First-principles data

| Compound | Space group | System | Theory | Remark | Result |
|---|---|---|---|---|---|
| NiO2 | P63mc | -1.5% biaxial strain in the (0001) plane | vdW-DF-cx | doubtful: it relaxed to a cell whose proportions differ from the given one's by over 8% | energy relative to the unstrained cell 5.343 meV/atom; mean in-plane stress, positive in tension -6.190 GPa |
| AuAlS$_2$ (gold aluminum sulfide) | #84 | - | r2SCAN+D3(BJ) | - | electron effective mass 0.50 m_e |
| LiYLuF$_7$ (lithium yttrium lutetium fluoride) | #38 | - | PBEsol | doubtful | hole mass (harmonic mean over directions) 3.192 m_e |
| Ti$_4$GaSi (titanium gallium silicide) | #97 | - | HSE06 | without LO-TO splitting | highest zone-center phonon 406 cm-1 |